Within LAK on r2SCAN geometries, an O atom (bonded to 3 Ga and 1 Zn; 2.93 Å from the defect) at an O vacancy (charge +2; the missing O was bonded to 1 In, 1 Ga and 2 Zn; nearest metals Ga at 2.0 Å, Zn at 2.1 Å, Zn at 2.2 Å, In at 2.4 Å and Ga at 3.5 Å) in non-crystalline InGaZnO4 (remark: such values missed their lab check; a learned potential made the glass) is found to have a nuclear quadrupole coupling constant C_Q of ¹⁷O of 3.37 MHz.